DFT results

Task: estimate the r²SCAN+rVV10 result for a free-standing HfO$_2$ slab (parent phase: polar orthorhombic Pca21, orientation: (111), cation layers: 2) (c as the polar axis, 4 O removed from each side per 45 Å² cell, 2 F added for every O removed) (remark: not checked against measurements; it may have no barrier to the lower form; only metastable).
Answer: average net cation charge from Bader analysis in cation layer 1, counted from the face with positive bound charge 2.72 e and average net cation charge from Bader analysis in cation layer 2, counted from the face with positive bound charge 2.74 e